r2SCAN predicts that Zr3O (R32) (at 600 K) (remark: metallic, and in good metals electrons carry most of the heat; by r2SCAN, their part is 7.2 W/(m K) at 300 K; the lattice part leaves out scattering by electrons, so may be too high) has a κL,a of 5.2 W/mK, a lattice thermal conductivity κl in the b direction of 5.2 W/mK and a phonon thermal conductivity parallel to c of 6.2 W/mK.
r²SCAN+SOC gives mobile holes (h⁺) in rhombohedral Li4Ta3NbO12 (No. 146) a thermopower at 600 K for a doping level of 1e+18 cm⁻³ of 847 μV/K, a thermopower at 600 K for a doping level of 1e+19 cm⁻³ of 649 μV/K, a thermopower at 600 K for a doping level of 1e+20 cm⁻³ of 451 μV/K and a thermopower at 600 K for a doping level of 1e+21 cm⁻³ of 259 μV/K.
r2SCAN predicts that rhombohedral Lu6IrO12 (No. 148) has a percent expansion of the a axis for 1% volume expansion of 0.33 and a percentage change in lattice constant c for a volume change of 1% of 0.35.
HSE06+SOC gives mobile holes (h⁺) in scheelite CaWO4 a thermopower at 900 K for a doping level of 1e+18 cm⁻³ of 849 μV/K, a thermopower at 900 K for a doping level of 1e+19 cm⁻³ of 651 μV/K, a thermopower at 900 K for a doping level of 1e+20 cm⁻³ of 453 μV/K and a thermopower at 900 K for a doping level of 1e+21 cm⁻³ of 256 μV/K.
r²SCAN+rVV10 predicts that rhombohedral LaY2ScSe6 (No. 146) has an average on-site harmonic force constant for lanthanum of 111 N/m, an average on-site harmonic force constant for yttrium of 119 N/m, an average on-site harmonic force constant for scandium of 100 N/m and an average on-site harmonic force constant for selenium of 92 N/m.
r²SCAN+rVV10 predicts that Bi2Se2S (R3m) has an atomic volume of 28 A^3/atom.
r2SCAN predicts that monoclinic KLaP4O12 (No. 4) (remark: signs depend on the cell's orientation) has a SHG tensor component d23 of -0.37 pm/V, a SHG tensor component d22 of 0.29 pm/V, a SHG tensor component d16 of -0.08 pm/V and a SHG tensor component d14 of 0.04 pm/V.
r²SCAN+U gives orthorhombic MgFeGaO4 (No. 74) (evaluated at temperature T = 600 K) a wavenumber below which vibrational modes carry 50% of the heat current of 74 1/cm and a wavenumber below which vibrational modes carry 90% of the heat current of 156 1/cm.
HSE06+SOC predicts that electron transport in trigonal Ca3Cu2Zn2As4 (No. 164) has a thermopower at 600 K for a doping level of 1e+18 cm⁻³ of -610 μV/K, a thermopower at 600 K for a doping level of 1e+19 cm⁻³ of -446 μV/K, a thermopower at 600 K for a doping level of 1e+20 cm⁻³ of -257 μV/K and a thermopower at 600 K for a doping level of 1e+21 cm⁻³ of -105 μV/K.
HSE06+SOC gives orthorhombic In2GeS4 (No. 62) a thermopower S (undoped, T = 900 K) of -446 μV/K.
r2SCAN predicts that tetragonal Ba2CaCu2ZnO6 (No. 123) has an average on-site harmonic force constant for barium of 107 N/m, an average on-site harmonic force constant for calcium of 118 N/m, an average on-site harmonic force constant for copper of 230 N/m, an average on-site harmonic force constant for zinc of 288 N/m and an average on-site harmonic force constant for oxygen of 149 N/m.
r2SCAN gives LT-TiPtGe a maximum phonon wavenumber of 303 1/cm, a maximum longitudinal phonon frequency at the Gamma point of 272 1/cm, a DOS-weighted average phonon frequency ωav of 190 1/cm, a Debye temperature from the mean lattice vibrational frequency of 365 K, a largest gap in the phonon spectrum of 39 1/cm and an E_ZPE of 35.4 meV atom⁻¹.